Computed values

[HSE06 ΔSCF] SiO2 on the (001) surface of Si0.5Ge0.5 constrained in plane to the silicon lattice, O atom (bonded to 2 Si at 1.65 Å with an angle of 127°; 2.5 Å from the defect's centre; 1.4 Å into the Si0.5Ge0.5 from the interface) at interstitial H (charge 0; spin moment 1 μB; 0.6 Å into the amorphous SiO2 from the interface) in a stack (remark: atoms' shifts narrowly missed their lab check; one small model of the interface; the alloy is an ordered stand-in; the mean of any spin-split line; includes a wider rearrangement of the stack): core-level O 1s binding-energy shift (relative to the same atom without the defect) = 0.28 eV
[PBEsol ΔSCF on HSE06 geometries] SiO2 on Si(001), O atom (bonded to 2 Si at 1.60 to 1.63 Å with an angle of 158°; 3.5 Å from the defect's centre; 1.0 Å into the Si from the interface) at a Si dangling bond (backed by three Si, a model of the Pb1 centre) with added O (charge 0; spin moment 1 μB; 0.6 Å into the Si from the interface) in a stack (remark: atoms' shifts narrowly missed their lab check; one small model of the interface; the mean of any spin-split line; the defect has rebonded away from its first site): core-level O 1s binding-energy shift (relative to the same atom without the defect) = -0.03 eV
[r²SCAN ΔSCF] TiN(001)/m-HfO2(010)/TiN(001) stack with 3.7 extra O atoms per nm², O atom (bonded to 1 Si at 1.69 Å and 3 Hf at 2.28 to 2.50 Å; bonded to the added Si; 4.2 Å into the monoclinic HfO2(010) from the electrode's outer plane) at Si on Hf's site (3.6 Å into the monoclinic HfO2(010) from the electrode's outer plane) in a stack (remark: atoms' shifts narrowly missed their lab check; one small model of the interface; includes a wider rearrangement of the stack): core-level O 1s binding-energy shift (relative to the same atom without the defect) = 0.82 eV
[HSE06 ΔSCF on r²SCAN geometries] amorphous In-Ga-Zn oxide (In:Ga:Zn = 1:2:1), O atom (of a hydroxyl; neighbours Zn at 1.98 Å (which has 4 O), Zn at 2.07 Å (4 O); H at 0.974 Å; 0.97 Å from the defect) at interstitial H (charge -1; as a hydroxyl; nearest metals Zn at 2.5 Å, Zn at 2.5 Å, Ga at 2.6 Å, Ga at 2.6 Å and Ga at 2.9 Å) (remark: a learned potential made the glass; metals trap two of the electrons, and in HSE06 such forms are almost never as stable as charge +1; includes a lasting rearrangement of the glass; without the cell's charged background, about 0.2 eV higher per unit of positive charge): core-level O 1s binding-energy shift (relative to its element's mean in the defect-free film) = 0.40 eV
[r²SCAN ΔSCF on HSE06 geometries] Al2O3/In0.5Ga0.5As(110) stack, O atom (bonded to 3 Al at 1.76 to 1.86 Å; 3.3 Å from the defect's centre; 1.7 Å into the amorphous Al2O3 from the interface) at a Ga dangling bond (backed by three As) with added F (charge 0; 0.6 Å into the In0.5Ga0.5As from the interface) in a stack (remark: atoms' shifts narrowly missed their lab check; one small model of the interface; the alloy is an ordered stand-in): core-level O 1s binding-energy shift (relative to the same atom without the defect) = -0.39 eV
[r²SCAN ΔSCF on HSE06 geometries] non-crystalline Al2O3 layer over a non-crystalline SiO2 underlayer, O atom (bonded to 2 Si at 1.62 Å with an angle of 125°; 2.6 Å from the defect's centre; 1.3 Å into the amorphous SiO2 from the interface) at interstitial H (charge -1; 3.8 Å into the amorphous SiO2 from the interface) in a stack (remark: atoms' shifts narrowly missed their lab check; one small model of the interface; atoms move off their sites; includes this model's interface dipole): core-level O 1s binding-energy shift (relative to the mean line inside the amorphous Al2O3 without the defect) = -0.43 eV
[PBEsol ΔSCF on HSE06 geometries] non-crystalline Al2O3 layer over a non-crystalline InGa3Zn2O8 underlayer, O atom (bonded to 1 Al at 1.76 Å, 1 Zn at 2.00 Å and 1 In at 2.11 Å; 2.4 Å from the defect's centre; 1.8 Å into the amorphous InGa3Zn2O8 from the interface) at N on O's site with added H (charge +4; spin moment 2 μB; 0.4 Å into the amorphous InGa3Zn2O8 from the interface) in a stack (remark: atoms' shifts narrowly missed their lab check; one small model of the interface; the mean of any spin-split line; includes a wider rearrangement of the stack; an unsure alignment): core-level O 1s binding-energy shift (relative to the mean line inside the amorphous InGa3Zn2O8 without the defect) = 0.00 eV
[HSE06 ΔSCF on r²SCAN geometries] monoclinic ZrO2 (space group P21/c), Hf on Zr's site next to interstitial H, charge -1, atom: O with 1 Hf at 2.09 Å and 3 Zr at 2.14 to 2.32 Å, 2.1 Å from the defect (remark: such values missed their lab check): core-level O 1s binding-energy shift (relative to the same site in the perfect crystal) = -0.52 eV, core-level O 1s binding-energy shift (relative to the mean over O's sites in the perfect crystal) = -0.27 eV
[PBEsol ΔSCF on r²SCAN+rVV10 geometries] bare Ru(0001), O atom (bonded to C, and to Ru of the surface; one of 4 alike) of intact adsorbed dicobalt hexacarbonyl tert-butylacetylene, coverage 0.63 per nm² (remark: not checked against measurements; partly dissociated, with a bond stretched by over 18%): core-level O 1s binding-energy shift (relative to O bonded to C in gaseous CCTBA, after adding the adsorbate-free surface's work function) = -3.47 eV
[r²SCAN ΔSCF] alpha-Al2O3 (space group R-3c), Hf on Al's site next to a vacancy of O, charge +1, atom: O with 3 Al at 1.86 to 1.99 Å and 1 Hf at 1.99 Å, 2.0 Å from the defect (remark: such values missed their lab check): core-level O 1s binding-energy shift (relative to the perfect crystal) = 0.61 eV, initial-state part of the O 1s shift (relative to the perfect crystal) = 0.86 eV, final-state (screening) part of the O 1s shift (relative to the perfect crystal) = -0.25 eV
[r²SCAN ΔSCF] amorphous multicomponent oxide with In, Ga and Zn cations in a mole ratio of 1:1:2, random atom, defects: none (remark: not checked against measurements; a learned potential made the glass): core-level O 1s binding-energy shift (relative to its element's mean in the defect-free film, mean over 64 sites) = -0.04 eV, core-level O 1s binding-energy shift (relative to its element's mean in the defect-free film, lowest of 64 sites) = -1.00 eV, core-level O 1s binding-energy shift (relative to its element's mean in the defect-free film, highest of 64 sites) = 1.47 eV, scatter (1σ) of the core-level O 1s binding-energy shift (over 64 sites) = 0.43 eV, core-level O 1s binding-energy shift (relative to its element's mean in the defect-free film, mean over the 5 sites where it's bonded to 2 Ga and 1 Zn) = 0.34 eV
[PBEsol ΔSCF on r²SCAN geometries] Ti3AlC(001)/m-HfO2(001)/Ti3AlC(001) MIM structure, O atom (bonded to 3 Hf at 2.01 to 2.22 Å; 2.9 Å from the defect's centre; 4.8 Å into the monoclinic HfO2(001) from the electrode's outer plane) at Cl on O's site (2.2 Å into the monoclinic HfO2(001) from the electrode's outer plane) in a stack (remark: atoms' shifts narrowly missed their lab check; one small model of the interface; the stack's own moments are left out): core-level O 1s binding-energy shift (relative to the same atom without the defect) = -0.22 eV, initial-state part of the O 1s shift (relative to the same atom without the defect) = -0.29 eV, final-state (screening) part of the O 1s shift (relative to the same atom without the defect) = 0.07 eV
[LAK ΔSCF on r²SCAN geometries] amorphous In-Zn oxide (In:Zn = 1:5), O atom (neighbours Zn at 1.91 Å (which has 4 O), Zn at 1.96 Å (3 O), Zn at 2.03 Å (4 O), In at 2.16 Å (5 O); 2.51 Å from the defect) at an O vacancy (charge 0; the missing O was bonded to 1 In and 3 Zn; nearest metals Zn at 1.7 Å, Zn at 1.7 Å, Zn at 1.7 Å, In at 2.5 Å and In at 3.4 Å) (remark: not checked against measurements; a learned potential made the glass): core-level O 1s binding-energy shift (relative to its element's mean in the defect-free film) = -0.06 eV
[r²SCAN ΔSCF] amorphous multicomponent oxide with In, Ga and Zn cations in a mole ratio of 2:3:1, O atom (neighbours Ga at 1.80 Å (which has 5 O), In at 2.03 Å (6 O), In at 2.11 Å (6 O); 3.92 Å from the defect) at an O vacancy (charge 0; the missing O was bonded to 1 In, 1 Ga and 2 Zn; nearest metals Ga at 1.3 Å, Zn at 1.8 Å, Zn at 1.9 Å, In at 2.4 Å and In at 3.3 Å) (remark: not checked against measurements; a learned potential made the glass): core-level O 1s binding-energy shift (relative to its element's mean in the defect-free film) = -1.06 eV
[HSE06 ΔSCF on r²SCAN+rVV10 geometries] clean bixbyite In2O3(111) surface, O atom (in CHO2; bonded to C, and to In of the surface; one of 2 alike) of reacted HCOOH (split into CHO2 (on In) and H (on O)), adsorbed at an areal density of 0.56/nm² (remark: not checked against measurements; other products may be lower): core-level O 1s binding-energy shift (relative to O bonded to C in gaseous HCOOH) = -1.63 eV
[PBEsol ΔSCF on r²SCAN geometries] bromellite (BeO), lithium dopant on a beryllium site (Li_Be), charge -1, atom: O with 3 Be at 1.58 Å and 1 Li at 1.81 Å, 1.8 Å from the defect (remark: such values missed their lab check): core-level O 1s binding-energy shift (relative to the perfect crystal) = -1.46 eV
[PBEsol ΔSCF on r²SCAN+rVV10 geometries] bare (100)-oriented copper surface, O atom (bonded to Mo, and to Cu of the surface) of intact adsorbed MoO2Cl2, adsorbed at an areal density of 0.99/nm² (remark: not checked against measurements; at best metastable, as a reacted form is lower): core-level O 1s binding-energy shift (relative to O bonded to Mo in gaseous MoO2Cl2, after adding the adsorbate-free surface's work function) = -3.23 eV
[r²SCAN ΔSCF on HSE06 geometries] amorphous HfO2 on amorphous InGa3Zn2O8, O atom (bonded to 4 Hf at 2.05 to 2.80 Å; 3.6 Å from the defect's centre; 3.4 Å into the amorphous HfO2 from the interface) at an O vacancy with added 2 F (charge 0; 0.2 Å into the amorphous HfO2 from the interface) in a stack (remark: atoms' shifts narrowly missed their lab check; one small model of the interface; includes a wider rearrangement of the stack; a lower structure may be missing): core-level O 1s binding-energy shift (relative to the same atom without the defect) = -0.47 eV
[r²SCAN ΔSCF] amorphous ternary oxide containing gallium and zinc in a mole ratio of 1 to 1, O atom (of a hydroxyl; neighbours Ga at 2.05 Å (which has 3 O), Zn at 2.08 Å (4 O), Ga at 2.15 Å (5 O); H at 0.967 Å; 0.97 Å from the defect) at interstitial H (charge -1; as a hydroxyl; nearest metals Ga at 2.5 Å, Ga at 2.6 Å, Zn at 2.6 Å, Zn at 2.9 Å and Zn at 3.4 Å) (remark: a learned potential made the glass; metals trap two of the electrons; includes a lasting rearrangement of the glass; without the cell's charged background, about 0.2 eV higher per unit of positive charge): core-level O 1s binding-energy shift (relative to its element's mean in the defect-free film) = 1.25 eV
[HSE06 ΔSCF] Al2O3 on GaN(0001), O atom (bonded to 3 Al at 1.81 to 1.95 Å; 2.6 Å from the defect's centre; 3.1 Å into the amorphous Al2O3 from the interface at the Ga face (0001) of GaN) at an O vacancy (charge 0; 1.1 Å into the amorphous Al2O3 from the interface at the Ga face (0001) of GaN) in a stack (remark: atoms' shifts narrowly missed their lab check; one small model of the interface; the glass has partly ordered): core-level O 1s binding-energy shift (relative to the same atom without the defect) = 0.10 eV
[r²SCAN ΔSCF on HSE06 geometries] Al2O3 on Si(001), O atom (bonded to 3 Al at 1.79 to 1.98 Å; 2.0 Å from the defect's centre; 2.5 Å into the amorphous Al2O3 from the interface) at an O vacancy (charge +2; 3.8 Å into the amorphous Al2O3 from the interface) in a stack (remark: atoms' shifts narrowly missed their lab check; one small model of the interface; includes a wider rearrangement of the stack; an unsure alignment): core-level O 1s binding-energy shift (relative to the mean line inside the amorphous Al2O3 without the defect) = 0.49 eV
[PBEsol ΔSCF on HSE06 geometries] non-crystalline HfO2 layer over a non-crystalline InGaZnO4 underlayer, O atom (bonded to 2 Zn at 1.87 to 1.96 Å and 1 In at 2.07 Å; 1.7 Å from the defect's centre; at the interface) at interstitial H (charge +1; 1.7 Å into the amorphous HfO2 from the interface) in a stack (remark: atoms' shifts narrowly missed their lab check; one small model of the interface): core-level O 1s binding-energy shift (relative to the mean line inside the atom's own layer without the defect) = 0.32 eV, initial-state part of the O 1s shift (relative to the mean line inside the atom's own layer without the defect) = 0.52 eV, final-state (screening) part of the O 1s shift (relative to the mean line inside the atom's own layer without the defect) = -0.20 eV
[HSE06 ΔSCF on r²SCAN geometries] amorphous In-Zn oxide (In:Zn = 1:2), O atom (of a hydroxyl; neighbours Zn at 1.93 Å (which has 4 O), In at 2.27 Å (7 O), Zn at 2.36 Å (5 O); H at 0.986 Å; 0.99 Å from the defect) at interstitial H (charge -1; as a hydroxyl; nearest metals Zn at 2.2 Å, Zn at 2.4 Å, Zn at 2.5 Å, In at 2.7 Å and In at 2.7 Å) (remark: a learned potential made the glass; metals trap two of the electrons, and in HSE06 such forms are almost never as stable as charge +1; includes a lasting rearrangement of the glass; without the cell's charged background, about 0.2 eV higher per unit of positive charge): core-level O 1s binding-energy shift (relative to its element's mean in the defect-free film) = 0.68 eV
[LAK ΔSCF on r²SCAN geometries] orthorhombic Hf0.5Zr0.5O2 sandwiched between two TiN(111) electrodes with 5.6 extra O/nm², O atom (bonded to 2 Hf at 2.01 to 2.63 Å, 1 Zr at 2.13 Å and 1 La at 2.26 Å; bonded to the added La; 4.0 Å into the orthorhombic Hf0.5Zr0.5O2 from the electrode's outer plane that the polarization points away from) at La on Zr's site (2.9 Å into the orthorhombic Hf0.5Zr0.5O2 from the electrode's outer plane that the polarization points away from) in a stack (remark: atoms' shifts narrowly missed their lab check; one small model of the interface; the oxide has a head-to-head domain wall): core-level O 1s binding-energy shift (relative to the same atom without the defect) = -0.32 eV
[r²SCAN ΔSCF] amorphous In-Ga-Zn oxide (In:Ga:Zn = 4:1:1), O atom (of a hydroxyl; neighbours In at 2.25 Å (which has 6 O), In at 2.36 Å (6 O), In at 2.37 Å (4 O); H at 0.999 Å; 1.0 Å from the defect) at interstitial H (charge -1; as a hydroxyl; nearest metals In at 2.6 Å, In at 2.6 Å, In at 2.7 Å, Ga at 3.1 Å and In at 3.1 Å) (remark: a learned potential made the glass; metals trap two of the electrons, and in HSE06 such forms are almost never as stable as charge +1; includes a lasting rearrangement of the glass; without the cell's charged background, about 0.2 eV higher per unit of positive charge): core-level O 1s binding-energy shift (relative to its element's mean in the defect-free film) = 1.39 eV
[PBEsol ΔSCF on r²SCAN+rVV10 geometries] fluorinated monoclinic HfO2(001), with 7.6 bridging F per nm², O atom (bonded to Ru, and to Hf of the surface) of intact adsorbed RuO4, coverage 0.95 per nm² (remark: not checked against measurements; one of several forms of this termination; the surface is metastable, as it has a lower form; less sure, as electrons probably drifted into a level that the hole pulls down): core-level O 1s binding-energy shift (relative to O bonded to Ru in gaseous RuO4) = -1.10 eV
[HSE06 ΔSCF on r²SCAN geometries] amorphous In-Ga-Zn oxide (In:Ga:Zn = 2:1:3), O atom (neighbours Zn at 2.00 Å (which has 4 O), In at 2.05 Å (5 O), In at 2.13 Å (6 O), Zn at 2.18 Å (5 O)), defect-free, quenched sample 6 (remark: not checked against measurements; a learned potential made the glass): core-level O 1s binding-energy shift (relative to its element's mean in the defect-free film) = -0.28 eV
[r²SCAN ΔSCF on HSE06 geometries] interface model of monoclinic HfO2(001) on a-SiO2, O atom (bonded to 4 Hf at 2.08 to 2.22 Å; 2.6 Å from the defect's centre; 2.4 Å into the monoclinic HfO2 from the interface) at an O vacancy (charge -2; 3.4 Å into the monoclinic HfO2 from the interface) in a stack (remark: atoms' shifts narrowly missed their lab check; one small model of the interface): core-level O 1s binding-energy shift (relative to the same atom without the defect) = -0.53 eV
[r²SCAN ΔSCF] AlN, oxygen-zirconium pair (O_N–Zr_Al), charge -2, atom: O with 3 Al at 1.79 to 1.98 Å, 1 Zr at 2.10 Å and 1 N at 2.30 Å, part of the defect (remark: such values missed their lab check): core-level O 1s binding-energy shift (relative to O on N's site at charge +1) = -4.32 eV, initial-state part of the O 1s shift (relative to O on N's site at charge +1) = -4.16 eV, final-state (screening) part of the O 1s shift (relative to O on N's site at charge +1) = -0.16 eV
[HSE06 ΔSCF] a-Al2O3/β-Ga2O3(-201), O atom (bonded to 3 Al at 1.75 to 1.99 Å; 2.7 Å from the defect's centre; 1.3 Å into the amorphous Al2O3 from the interface) at an O vacancy with added H (charge +1; 0.9 Å into the amorphous Al2O3 from the interface) in a stack (remark: atoms' shifts narrowly missed their lab check; one small model of the interface; the glass has partly ordered; includes this model's interface dipole): core-level O 1s binding-energy shift (relative to the mean line inside the β-Ga2O3 without the defect) = 0.63 eV
[HSE06 ΔSCF on r²SCAN geometries] α-SnO (space group P4/nmm), Y on Sn's site, charge +1, atom: O with 1 Y at 2.21 Å and 3 Sn at 2.21 to 2.26 Å, 2.2 Å from the defect (remark: such values missed their lab check): core-level O 1s binding-energy shift (relative to the perfect crystal) = 0.21 eV
[r²SCAN ΔSCF] amorphous ternary oxide containing indium and zinc in a mole ratio of 5 to 1, O atom (neighbours Zn at 1.94 Å (which has 4 O), In at 2.05 Å (5 O), In at 2.20 Å (6 O), In at 2.27 Å (6 O)), defect-free, melt-quenched sample 7 (remark: not checked against measurements; a learned potential made the glass): core-level O 1s binding-energy shift (relative to its element's mean in the defect-free film) = 0.00 eV